Formula	System	Theory	Remark	Result
N dopant at the O site of amorphous In-Ga-O with cation ratio In:Ga = 1:1	O site, d(O–Ga) = 1.98, 2.04 Å and d(O–In) = 2.16, 2.54 Å in the pristine structure	HSE06 (relaxed in HSE06)	a learned potential made the glass; not checked against measurements, and a related check on crystals missed; one site in one model	(+/0) CTL below the CBM 0.48 eV; (0/-) CTL below the CBM 1.18 eV; (+/-) CTL above the VBM 1.81 eV; (+/0) CTL above the VBM 2.16 eV; (0/-) CTL above the VBM 1.46 eV
O interstitial in low-density amorphous InGaZnO₄ (5.53 g/cm³)	site forming a peroxide in charge state 0, one O bonded to Ga (1.87 Å) and Zn (1.95 Å), the other to two Zn (1.96 and 2.19 Å)	HSE06 (relaxed in HSE06)	a learned potential made the glass; not checked against measurements, and a related check on crystals missed; one site in one model; the glass itself moved as HSE06 relaxed it	(-/2-) CTL below the CBM 0.93 eV; (-/2-) CTL above the VBM 1.85 eV
peroxide-type STH defect (q = +2) in a-InGaZnO (In/Ga/Zn = 1/2/1)	sites at the valence band top, averaged	HISS	a learned potential made the glass; not checked against measurements, and a related check on crystals missed	(2+/0) CTL below the CBM 2.30 eV; (2+/0) CTL above the VBM 1.37 eV
oxygen interstitial defect in a-In-Ga-O, In/Ga = 3/1	site of a peroxide dumbbell at defect charge 0, one O lying 2.07 Å from Ga and 2.25 and 2.61 Å from two In, its partner 2.05 and 2.19 Å from two In	HSE06	a learned potential made the glass; not checked against measurements, and a related check on crystals missed; the RPA puts such levels lower in energy; one site in one model	(0/2-) CTL below the CBM 0.50 eV
interstitial H in amorphous In-Ga-Zn-O with an In:Ga:Zn atomic ratio of 2:3:1	N = 174 atoms, sample 3	HSE06	a learned potential made the glass; not checked against measurements; the RPA puts such levels lower in energy	level depth EC − ε(+1/-1) with each charge at its own most stable site (charge -1 limited to the hydride form) -0.67 eV
interstitial O in amorphous Ga2O3	at a site where it rests at charge 0 as a peroxide ion, with O bonded to Ga at 1.93 Å, Ga at 2.05 Å, and O bonded to Ga at 1.85 Å, Ga at 2.02 Å	HSE06	a learned potential made the glass; not checked against measurements, and a related check on crystals missed; the RPA puts such levels lower in energy; one site in one model	(0/2-) CTL below the CBM 1.82 eV
N_O defect in a-In-Ga-Zn-O with a cation ratio of In:Ga:Zn = 5:1:6	nearest neighbors of the original O atom: Zn (1.99 Å), In (2.05 Å), Zn (2.12 Å), In (2.31 Å)	DD-PBE0	a learned potential made the glass; not checked against measurements, and a related check on crystals missed; a single hole may be bound too weakly; one site in one model	(+/0) CTL below the CBM 1.55 eV; (0/-) CTL below the CBM 0.27 eV; (+/0) CTL above the VBM 1.41 eV; (0/-) CTL above the VBM 2.70 eV
oxygen interstitial defect in a-In-Ga-O, In/Ga = 2/1	site that forms a peroxide in charge state 0, with one O bonded to In at 2.26 and 2.35 Å and the other to Ga at 1.93 Å and In at 2.21 and 2.40 Å	DD-PBE0	a learned potential made the glass; not checked against measurements, and a related check on crystals missed; one site in one model; includes a lasting rearrangement of the glass	(0/2-) CTL below the CBM 1.55 eV; (0/2-) CTL above the VBM 1.80 eV
O-site vacancy in amorphous quaternary In–Ga–Zn–O, In:Ga:Zn = 1:4:1	N = 174 atoms, sample 6	HISS	a learned potential made the glass; not checked against measurements	(+2/0) charge transition level below the conduction band minimum, between the most stable site of each charge state 0.55 eV
an O vacancy in amorphous In-Ga-Zn oxide (In:Ga:Zn = 3:2:1)	mean over sites	r2SCAN	a learned potential made the glass; not checked against measurements; the RPA puts such levels lower in energy; some of its traps are shallow in r2SCAN, and may ionise in a larger cell	(2+/0) CTL below the CBM -0.44 eV; CTL (+2/0) depth from the CBM, including any downhill hop at each charge -0.63 eV; E_CBM − E(+2/0) with both charge states at the same site -0.31 eV
Cl dopant at the O site of amorphous Ga-Zn-O with cation ratio Ga:Zn = 1:5	on a fourfold-coordinated O site with Zn neighbors at 1.90, 1.95, 1.99 and 2.06 Å in the defect-free host	HSE06	a learned potential made the glass; not checked against measurements; one site in one model; includes a lasting rearrangement of the glass	(+/-) CTL below the CBM -0.53 eV
F dopant at the O site of amorphous In-Ga-O with cation ratio In:Ga = 1:5	at an O site with original bond lengths of 1.85 and 1.86 Å (Ga–O) and 2.18 Å (In–O)	HSE06 (relaxed in HSE06)	a learned potential made the glass; not checked against measurements; one site in one model	(+/-) CTL below the CBM -0.34 eV
interstitial H in amorphous In-Ga-Zn oxide (In:Ga:Zn = 5:1:3)	168-atom sample no. 4	HSE06 (relaxed in HSE06)	a learned potential made the glass; not checked against measurements; the RPA puts such levels lower in energy	level depth EC − ε(+1/-1) with each charge at its own most stable site (charge -1 limited to the hydride form) -1.14 eV; (+1/-1) charge transition level below the conduction band minimum, between the most stable site of each charge state -0.84 eV
Cl dopant at the O site of amorphous Ga-Zn-O with cation ratio Ga:Zn = 1:1	at an O site with original bond lengths of 1.84 and 1.89 Å (Ga–O) and 1.91 Å (Zn–O)	DD-PBE0	a learned potential made the glass; not checked against measurements; one site in one model; includes a lasting rearrangement of the glass	(+/-) CTL below the CBM 0.59 eV
N dopant at the O site of amorphous In-Zn-O with cation ratio In:Zn = 1:5	O site, d(O–Zn) = 2.00, 2.11 Å and d(O–In) = 2.15, 2.21 Å in the pristine structure	HSE06	a learned potential made the glass; not checked against measurements, and a related check on crystals missed; a single hole may be bound too weakly; one site in one model	(+/0) CTL below the CBM 0.26 eV; (0/-) CTL below the CBM 0.49 eV; (+/0) CTL above the VBM 1.93 eV; (0/-) CTL above the VBM 1.69 eV
F dopant at the O site of amorphous In-Zn-O with cation ratio In:Zn = 1:3	average over sites	HSE06 (relaxed in HSE06)	a learned potential made the glass; not checked against measurements; some sites trap no further electrons; some of its traps are shallow in r2SCAN, and may ionise in a larger cell	(+/-) CTL below the CBM -1.17 eV
interstitial O in amorphous In-Ga-Zn-O with an In:Ga:Zn atomic ratio of 3:1:2	peroxide dumbbell when relaxed at charge 0, O–Ga 1.92 Å and O–Zn 1.98 Å at one end, O–Ga 2.02/2.09 Å at the other	HISS	a learned potential made the glass; not checked against measurements, and a related check on crystals missed; one site in one model	(0/2-) CTL below the CBM 0.94 eV; (0/2-) CTL above the VBM 2.11 eV
F on O's site in amorphous In-Ga-Zn oxide (In:Ga:Zn = 1:1:4)	at an O site originally bonded to Zn at 1.91 Å, Zn at 1.95 Å, Zn at 1.96 Å, In at 2.18 Å	HSE06 (relaxed in HSE06)	a learned potential made the glass; not checked against measurements; one site in one model; includes a lasting rearrangement of the glass	(+/-) CTL below the CBM -1.00 eV
interstitial H in amorphous In-Zn oxide (In:Zn = 1:1)	162-atom sample no. 2	HSE06	a learned potential made the glass; not checked against measurements; the RPA puts such levels lower in energy; the trap may ionise in a larger cell	(+1/-1) charge transition level below the conduction band minimum, between the most stable site of each charge state -0.69 eV
Sb_B in free-standing monolayer h-BN	-	r²SCAN+rVV10 with spin–orbit coupling	the conduction band edge is a weakly bound state; such values missed their lab check	(0/-) CTL below the CBM 0.27 eV
interstitial O₂ in amorphous In-Zn-O (In:Zn = 2:1)	at a site beside a void where it rests at charge 0 as a triplet O2 molecule, with O bonded to no metal, and O bonded to Zn at 2.27 Å, Zn at 2.45 Å	DD-PBE0	a learned potential made the glass; not checked against measurements, and a related check on crystals missed; one site in one model	(0/2-) CTL below the CBM 0.56 eV; (0/-) CTL below the CBM 0.58 eV; (-/2-) CTL below the CBM 0.53 eV
N dopant at the O site of amorphous In-Ga-O with cation ratio In:Ga = 1:2	Ga–O bond distances of 1.88, 1.91 and 1.95 Å at this oxygen site before the defect is introduced	DD-PBE0	a learned potential made the glass; not checked against measurements, and a related check on crystals missed; a single hole may be bound too weakly; one site in one model	(+/0) CTL below the CBM 1.59 eV; (0/-) CTL below the CBM 1.50 eV; (+/0) CTL above the VBM 2.41 eV; (0/-) CTL above the VBM 2.49 eV
N_O defect in a-In-Ga-Zn-O with a cation ratio of In:Ga:Zn = 1:3:2	at an O site with original bond lengths of 1.86 and 1.89 Å (Ga–O) and 2.19 Å (In–O)	DD-PBE0	a learned potential made the glass; not checked against measurements, and a related check on crystals missed; a single hole may be bound too weakly; one site in one model; includes a lasting rearrangement of the glass	(+/0) CTL below the CBM 1.29 eV; (+/0) CTL above the VBM 2.66 eV
N_O defect in a-In-Ga-Zn-O with a cation ratio of In:Ga:Zn = 1:1:2	O site, original bond lengths 1.88 Å (Ga) and 2.02, 2.07, 2.08 Å (Zn)	HISS	a learned potential made the glass; not checked against measurements, and a related check on crystals missed; a single hole may be bound too weakly; one site in one model; may include the glass's own relaxation	(+/0) CTL below the CBM 2.06 eV; (+/0) CTL above the VBM 1.40 eV
interstitial O in amorphous In-Ga-Zn-O with an In:Ga:Zn atomic ratio of 1:3:6	site with a peroxide configuration at q = 0, O–Ga and O–Zn bonds of 1.88 and 2.04 Å on one O and 1.99 and 2.00 Å on the other, respectively	HSE06	a learned potential made the glass; not checked against measurements, and a related check on crystals missed; the RPA puts such levels lower in energy; one site in one model	(0/2-) CTL below the CBM 1.09 eV
F_O defect in a-In-Ga-Zn-O with a cation ratio of In:Ga:Zn = 10:1:1	on a fourfold-coordinated O site with In neighbors at 2.15, 2.15, 2.21 and 2.21 Å in the defect-free host	r2SCAN	a learned potential made the glass; not checked against measurements; one site in one model; in a larger cell the conduction band may take its electrons	(+/-) CTL below the CBM -2.06 eV
O at an interstitial site in a-In₂O₃	site where the 0 charge state forms a peroxide anion, each O coordinated to two In, at 2.12 and 2.20 Å for one O and 2.17 and 2.21 Å for the other	r2SCAN	a learned potential made the glass; not checked against measurements, and a related check on crystals missed; the RPA puts such levels lower in energy; one site in one model	(0/2-) CTL below the CBM 0.18 eV
N_O defect in a-In-Ga-Zn-O with a cation ratio of In:Ga:Zn = 3:1:1	In–O bond distances of 2.06, 2.06 and 2.17 Å at this oxygen site before the defect is introduced	r2SCAN	a learned potential made the glass; not checked against measurements, and a related check on crystals missed; the RPA puts such levels lower in energy; one site in one model	(+/-) CTL below the CBM 0.33 eV
F dopant at the O site of amorphous In-Zn-O with cation ratio In:Zn = 5:1	In–O bond distances of 2.06, 2.13 and 2.24 Å at this oxygen site before the defect is introduced	HSE06 (relaxed in HSE06)	a learned potential made the glass; not checked against measurements; one site in one model	(+/-) CTL below the CBM -1.58 eV